a single F adatom on Al(100) by r2SCAN+rVV10 => distance to the nearest Al atom (at the easiest hop's saddle) 1.70 Å, height above the clean surface's outermost atom (at the easiest hop's saddle) 1.54 Å, magnitude of its Hirshfeld spin moment (at the easiest hop's saddle) 0.00 μB